W(110) with 3.5 Br per nm² on its terrace, etch step *WBr4 + *Br → WBr5(g) (the W is an adatom, and takes Br from the terrace), 1.13 nm² cell; rev-vdW-DF2//r²SCAN+rVV10 (remark: not checked against measurements; a structure isn't fully relaxed); ΔE_rxn with the product adsorbed in its lowest-energy form found: 0.73 eV
amorphous In-Ga-Zn oxide (In:Ga:Zn = 2:3:1), O atom (neighbours Ga at 1.82 Å (which has 4 O), Ga at 1.84 Å (4 O), In at 2.25 Å (6 O)), defect-free, quenched sample 3; DFT-r2SCAN (remark: not checked against measurements; a learned potential made the glass); initial-state O 1s binding energy relative to the average for oxygen in the defect-free film: -0.10 eV
(NH₂ + H)/AlN(101̄0) at full coverage (one NH₂ atop each surface Al, one H atop each surface N), band of the wag of NH2 bonded to Al (mixed with the bend of NH bonded to Al and Mo; the lower in wavenumber of 2 such; one mode per cell) at the reacting site after the step N-H* + MoO2Cl2 → N-MoO2Cl* + HCl, cell area 0.9 nm²; r²SCAN+rVV10 (remark: not checked against measurements; the product may have lower forms; less sure, as it couples to atoms that were held); per-cell infrared absorption intensity for light polarized normal to the surface: 0.2 km/mol
single Zn adatom on θ-TaN(0001) carrying a complete NH layer on the next N sites; rev-vdW-DF2 (remark: an idealized termination); distance to the closest H atom at the transition state for the easiest surface hop: 2.74 Å; transition-state height above the clean surface's topmost atom, for the lowest-barrier hop: 2.29 Å; net atomic charge from Bader analysis at the saddle of the easiest hop: 0.02 e; adatom spin moment magnitude (Hirshfeld) at the lowest-barrier hopping saddle point: 0.00 μ_B
amorphous Ga-Zn-O with Ga:Zn = 1:1, Zn atom (with a share of the trapped electrons; neighbours O at 1.93 and 2.16 Å; nearest metal Zn at 2.41 Å; 1.53 Å from the defect) at an O vacancy with one H 2.2 Å away (charge -1; as H on metal; the missing O was bonded to 1 Ga and 3 Zn; the metals nearest to the vacant site are Zn at 1.5 Å, Zn at 1.9 Å, Zn at 2.1 Å, Ga at 2.3 Å and Ga at 3.4 Å); HSE06 ΔSCF on r²SCAN geometries (remark: not checked against measurements; a learned potential made the glass; the structure isn't a minimum in HSE06; metals trap two of the electrons; without the cell's charged background, about 0.2 eV higher per unit of positive charge); zinc 2p core-level binding energy minus its mean value in the film without defects: -0.07 eV
a (110) superlattice of perovskite BaTiO3 and BaZrO3, 2 and 2 cation planes in turn, stress-free, space group Pma2, pseudocubic axes a ≤ b; PBEsol on r²SCAN+rVV10 geometries (remark: this method missed its lab check); electronic dielectric constant along a: 5.51; ε∞ along b: 5.51; clamped-ion dielectric constant in the c direction: 5.11
undercoordinated Si site (one dangling bond, three bonds to C) occupied by Al instead of Si near the interface of SiO₂ on {0001}-oriented 4H-SiC, interface 1 (SiO₂ on the silicon face, (0001), of 4H-SiC), 0.8 Å into the 4H-SiC; DFT-r2SCAN (remark: one site in one model; shallow levels aren't counted); stable net charge throughout the forbidden gap of the 4H polytype of SiC: 0.00 e
amorphous In-Ga-Zn oxide (In:Ga:Zn = 1:2:1), O atom (bonded to 1 In and 2 Ga; 3.01 Å from the defect) at an O vacancy holding one H (charge +1; as H on metal; the missing O was bonded to 1 In, 1 Ga and 1 Zn; nearest metals Zn at 2.0 Å, Ga at 2.0 Å, In at 2.9 Å, Ga at 3.1 Å and Ga at 3.2 Å); DFT-r2SCAN (remark: not checked against measurements; a learned potential made the glass; without the cell's charged background, about 0.2 eV higher per unit of positive charge; with the core hole its sign may differ); initial-state O 1s binding energy relative to the average for oxygen in the defect-free film: 0.84 eV; initial-state O 1s core-level shift (CLS) from the same atom's binding energy in the pristine structure: 0.26 eV
β-Si3N4(0001) with 6.0 NH2 and 6.0 NH per nm², reaction N-SiH(NH2)2* + NH3 → N-Si(NH2)3* + H2 (co-reactant's ligand exchange; following N-H* + SiH2Cl2 → N-SiH2Cl* + HCl and then N-SiH2Cl* + NH3 → N-SiH2(NH2)* + HCl and then N-SiH2(NH2)* + NH3 → N-SiH(NH2)2* + H2; the grafted Si is bonded to one NH of the surface), 1.50 nm² cell; transition-state theory on HSE06-D3(BJ)//r²SCAN+rVV10 with a ωB97M-V cluster correction (remark: r2SCAN+rVV10 missed its lab check on barriers; a higher saddle may lie on the way); log10(k/s⁻¹) from the adsorbed state at 300 °C: -2.9; log10(k/s⁻¹) from the adsorbed state at 400 °C: -0.8
aqueous Si-N scission with H₂F₃⁻ as the etching species (Si(CH₃)₂(NH₂)-NHSiH₃ cluster for SiCN), associative attack at 1 molar etchant, with 3 more water molecules included explicitly; ωB97M-V/SMD//B3LYP-D4 (remark: this method missed its lab check); Eel(INT3, adduct) − Eel(separated reactants): -118.8 kJ mol⁻¹; electronic energy ΔE of transition state 4 (Si–N bond rupture) referenced to the free reactants: -108.3 kJ mol⁻¹; ΔEel(separated reactants → product complex): -145.1 kJ mol⁻¹
tungstenite (WS₂) (space group P6₃/mmc), Mo dopant on a W site adjacent to a C dopant on a S site, 2H, expt. lattice constants, q = 0, Cs defect symmetry; DFT-PBEsol; ⟨d(C–W)⟩ over 2 W neighbors of the defect C: 2.018 Å
HfO₂(1̄11) (monoclinic, fluorinated, F coverage 18.3 nm⁻²), surface F atom (bonded to Hf; 0.5 Å below the adsorbate-free surface's top heavy atom) beside intact adsorbed SiH2(NHtBu)2, θ = 0.76 nm⁻²; r²SCAN+rVV10 (remark: the surface is metastable, as it has a lower form; a bond of the surface opens); internuclear distance of the fluorine-hafnium bond: 1.91 Å